First-principles data

Zn3Ni4Ge(100) surface in I4/mmm, 5.7 Å film; HISS; calculated band gap 0.0 eV
In4Sb3Se in I-42m, V_Se^×, 32-atom cell, from the pure elements; r2SCAN+D3(BJ) (remark: doubtful: it includes the strain energy of another functional's geometry); energy of formation 1.2 eV